DFT results

When a pair made of a N-on-B antisite and Be incorporated on the B sublattice in h-BN in P6₃/mmc (at the measured lattice, charge 0, Cs symmetry, atom: the defect's N, with 3 N as neighbours) is calculated with RPBE, the largest wavenumber from the one-atom partial Hessian (rest of the lattice frozen) is 1102 cm⁻¹.
We ran DFT (r2SCAN) on a pair made of interstitial H and Ga incorporated on the Mg sublattice in periclase (MgO) (charge -2, C3v symmetry, atom: the defect's H, with 1 Ga, 3 Mg and 1 O as neighbours) and found that its largest wavenumber from the one-atom partial Hessian (rest of the lattice frozen) is 1742 cm⁻¹, its second-highest vibrational wavenumber from the single-atom partial Hessian (all other atoms frozen) is 1617 cm⁻¹ and its lowest principal Einstein frequency of the atom with the rest of the lattice held fixed is 1611 cm⁻¹.
We ran DFT (r2SCAN) on a pair made of Si incorporated on the Ga sublattice and Mn incorporated on the Ga sublattice in hexagonal GaN (charge +1, Cs symmetry, atom: the defect's Si, with 4 N as neighbours) and found that its largest wavenumber from the one-atom partial Hessian (rest of the lattice frozen) is 549 cm⁻¹, its second-highest vibrational wavenumber from the single-atom partial Hessian (all other atoms frozen) is 542 cm⁻¹ and its lowest principal Einstein frequency of the atom with the rest of the lattice held fixed is 531 cm⁻¹.
When Ge on Y's site next to Si on Y's site in cubic Y2O3 in Ia-3 (charge -2, C1 symmetry, atom: the defect's Si, with 3 O and 1 Ge as neighbours) is calculated with DFT (r2SCAN), the largest wavenumber from the one-atom partial Hessian (rest of the lattice frozen) is 605 cm⁻¹, the second-highest vibrational wavenumber from the single-atom partial Hessian (all other atoms frozen) is 543 cm⁻¹ and the lowest principal Einstein frequency of the atom with the rest of the lattice held fixed is 442 cm⁻¹.
We ran DFT (r2SCAN) on a pair made of Si incorporated on the Al sublattice and C incorporated on the Al sublattice in α-Al₂O₃ (charge +1, C3 symmetry, atom: the defect's Si, with 6 O as neighbours) and found that its largest wavenumber from the one-atom partial Hessian (rest of the lattice frozen) is 532 cm⁻¹, its second-highest vibrational wavenumber from the single-atom partial Hessian (all other atoms frozen) is 531 cm⁻¹ and its lowest principal Einstein frequency of the atom with the rest of the lattice held fixed is 473 cm⁻¹.
We ran DFT (r2SCAN) on a pair made of interstitial H and Al incorporated on the Zn sublattice in zinc-blende ZnS in F4̄3m (charge 0, C3v symmetry, atom: the defect's Al, with 1 H and 4 S as neighbours) and found that its largest wavenumber from the one-atom partial Hessian (rest of the lattice frozen) is 349 cm⁻¹, its second-highest vibrational wavenumber from the single-atom partial Hessian (all other atoms frozen) is 349 cm⁻¹ and its lowest principal Einstein frequency of the atom with the rest of the lattice held fixed is 337 cm⁻¹.
We ran DFT (r2SCAN) on a pair made of interstitial H and Li incorporated on the Al sublattice in wurtzite AlN in P6₃mc (charge -1, C3v symmetry, atom: the defect's H, with 1 N and 1 Li as neighbours) and found that its largest wavenumber from the one-atom partial Hessian (rest of the lattice frozen) is 3477 cm⁻¹, its second-highest vibrational wavenumber from the single-atom partial Hessian (all other atoms frozen) is 654 cm⁻¹ and its lowest principal Einstein frequency of the atom with the rest of the lattice held fixed is 649 cm⁻¹.
When a pair made of N incorporated on the O sublattice and N incorporated on the O sublattice in monoclinic ZrO₂ in P2₁/c (charge +2, at a 3-fold site of O, C1 symmetry, atom: one of the defect's two N, with 1 N and 3 Zr as neighbours) is calculated with DFT (r2SCAN) (remark: the ground state's spin is unsure), the largest wavenumber from the one-atom partial Hessian (rest of the lattice frozen) is 1050 cm⁻¹, the second-highest vibrational wavenumber from the single-atom partial Hessian (all other atoms frozen) is 472 cm⁻¹ and the lowest principal Einstein frequency of the atom with the rest of the lattice held fixed is 404 cm⁻¹.
When a pair made of interstitial H and Si incorporated on the Sb sublattice in zinc-blende GaSb in F4̄3m (charge 0, C3v symmetry, atom: the defect's H, with 1 Si and 1 Ga as neighbours) is calculated with DFT (r2SCAN), the largest wavenumber from the one-atom partial Hessian (rest of the lattice frozen) is 1878 cm⁻¹, the second-highest vibrational wavenumber from the single-atom partial Hessian (all other atoms frozen) is 428 cm⁻¹ and the lowest principal Einstein frequency of the atom with the rest of the lattice held fixed is 426 cm⁻¹.
We ran DFT (r2SCAN) on a pair made of N incorporated on the P sublattice and Mg incorporated on the Ga sublattice in zinc-blende GaP in F4̄3m (charge -1, C3v symmetry, atom: the defect's Mg, with 1 N and 3 P as neighbours) and found that its largest wavenumber from the one-atom partial Hessian (rest of the lattice frozen) is 320 cm⁻¹, its second-highest vibrational wavenumber from the single-atom partial Hessian (all other atoms frozen) is 277 cm⁻¹ and its lowest principal Einstein frequency of the atom with the rest of the lattice held fixed is 277 cm⁻¹.
When a pair made of an O vacancy defect and Si incorporated on the Hf sublattice in orthorhombic HfO₂ in Pca2₁ (charge +1, at a 4-fold site of O, C1 symmetry, atom: the defect's Si, with 6 O as neighbours) is calculated with PBEsol at r²SCAN's lattice, the largest wavenumber from the one-atom partial Hessian (rest of the lattice frozen) is 499 cm⁻¹.
We ran DFT (r2SCAN) on a vacancy of O next to interstitial H in tetragonal SrTiO3 in I4/mcm (charge +1, Cs but nearly C2v symmetry, atom: the defect's H, with 2 Ti and 2 Sr as neighbours) (remark: the perfect host has unstable modes in r2SCAN; the H fills the vacancy) and found that its largest wavenumber from the one-atom partial Hessian (rest of the lattice frozen) is 1242 cm⁻¹, its second-highest vibrational wavenumber from the single-atom partial Hessian (all other atoms frozen) is 851 cm⁻¹ and its lowest principal Einstein frequency of the atom with the rest of the lattice held fixed is 845 cm⁻¹.
We ran DFT (r2SCAN) on a pair made of a substitutional N impurity and a substitutional Ga impurity in alpha-Ge (at the measured lattice, charge 0, C3v symmetry, atom: the defect's N, with 3 Ge and 1 Ga as neighbours) and found that its largest wavenumber from the one-atom partial Hessian (rest of the lattice frozen) is 401 cm⁻¹, its second-highest vibrational wavenumber from the single-atom partial Hessian (all other atoms frozen) is 400 cm⁻¹ and its lowest principal Einstein frequency of the atom with the rest of the lattice held fixed is 383 cm⁻¹.
When a pair made of a substitutional Si impurity and a substitutional N impurity in diamond (C) (charge 0, Cs symmetry, atom: the defect's N, with 2 C and 1 Si as neighbours) is calculated with HSE06 at r²SCAN's lattice, the largest wavenumber from the one-atom partial Hessian (rest of the lattice frozen) is 1084 cm⁻¹.
We ran DFT (r2SCAN) on a pair made of an As vacancy defect and C incorporated on the As sublattice in zinc-blende AlAs in F4̄3m (charge +2, Cs symmetry, atom: the defect's C, with 4 Al as neighbours) (remark: the structure may be metastable in r2SCAN) and found that its largest wavenumber from the one-atom partial Hessian (rest of the lattice frozen) is 638 cm⁻¹, its second-highest vibrational wavenumber from the single-atom partial Hessian (all other atoms frozen) is 573 cm⁻¹ and its lowest principal Einstein frequency of the atom with the rest of the lattice held fixed is 526 cm⁻¹.
When a pair made of P incorporated on the Si sublattice and Mg incorporated on the Si sublattice in 4H-SiC (4H polytype, charge +1, C1 symmetry, atom: the defect's P, with 4 C as neighbours) is calculated with RPBE at r²SCAN's lattice, the largest wavenumber from the one-atom partial Hessian (rest of the lattice frozen) is 553 cm⁻¹.
We ran DFT (r2SCAN) on a pair made of Si incorporated on the Ga sublattice and Li incorporated on the Ga sublattice in monoclinic Ga₂O₃ (charge -1, at a 4-fold site of Ga and a 6-fold site of Ga, C1 symmetry, atom: the defect's Si, with 4 O as neighbours) and found that its largest wavenumber from the one-atom partial Hessian (rest of the lattice frozen) is 698 cm⁻¹, its second-highest vibrational wavenumber from the single-atom partial Hessian (all other atoms frozen) is 621 cm⁻¹ and its lowest principal Einstein frequency of the atom with the rest of the lattice held fixed is 596 cm⁻¹.
When S on As's site next to Zn on Ga's site in CuAu-I ordered InGaAs2 in P-4m2 (In and Ga in alternate (001) planes (the real alloy is mostly random), charge 0, Cs symmetry, atom: the defect's S, with 1 Ga, 1 Zn and 2 In as neighbours) is calculated with DFT (r2SCAN), the largest wavenumber from the one-atom partial Hessian (rest of the lattice frozen) is 249 cm⁻¹, the second-highest vibrational wavenumber from the single-atom partial Hessian (all other atoms frozen) is 235 cm⁻¹, the lowest principal Einstein frequency of the atom with the rest of the lattice held fixed is 200 cm⁻¹ and the Einstein wavenumber ν̃_E in the stiffest direction with the remaining atoms held fixed (supercell of 64 sites, one k-point) is 248 cm⁻¹.
When a pair made of an O vacancy defect and a Si-on-Hf antisite in tetragonal HfSiO₄ in I4₁/amd (charge -2, C1 symmetry, atom: the defect's Si, with 3 O as neighbours) is calculated with HSE06 at r²SCAN's lattice, the largest wavenumber from the one-atom partial Hessian (rest of the lattice frozen) is 333 cm⁻¹.
When a pair made of interstitial H and Sn incorporated on the In sublattice in zinc-blende InP (charge 0, C3v symmetry, atom: the defect's H, with 1 P as neighbours) is calculated with DFT (r2SCAN), the largest wavenumber from the one-atom partial Hessian (rest of the lattice frozen) is 2187 cm⁻¹, the second-highest vibrational wavenumber from the single-atom partial Hessian (all other atoms frozen) is 764 cm⁻¹ and the lowest principal Einstein frequency of the atom with the rest of the lattice held fixed is 764 cm⁻¹.
When a pair made of interstitial H and B incorporated on the Be sublattice in wurtzite BeO (charge -4, C1 symmetry, atom: the defect's H, with 1 B as neighbours) is calculated with DFT (r2SCAN) (remark: the structure may be metastable in r2SCAN), the largest wavenumber from the one-atom partial Hessian (rest of the lattice frozen) is 2789 cm⁻¹, the second-highest vibrational wavenumber from the single-atom partial Hessian (all other atoms frozen) is 1156 cm⁻¹ and the lowest principal Einstein frequency of the atom with the rest of the lattice held fixed is 829 cm⁻¹.
When a pair made of the O self-interstitial and Si incorporated on the Hf sublattice in HfZrO₄ in Pc (polar orthorhombic phase, Hf and Zr in alternate (001) planes, charge +2, at a 4-fold site of O, C1 symmetry, atom: the defect's Si, with 4 O as neighbours) is calculated with DFT (r2SCAN), the largest wavenumber from the one-atom partial Hessian (rest of the lattice frozen) is 671 cm⁻¹, the second-highest vibrational wavenumber from the single-atom partial Hessian (all other atoms frozen) is 600 cm⁻¹ and the lowest principal Einstein frequency of the atom with the rest of the lattice held fixed is 514 cm⁻¹.